Computed values

Task: estimate the MACE-MPA-0 (machine-learned potential) result for FeCo2Mn2 (I4/mmm, tetragonal).
Answer: K0 155 GPa

Task: estimate the PBEsol result for LuVIn (Fmm2).
Answer: cell volume per atom 21 Å^3/atom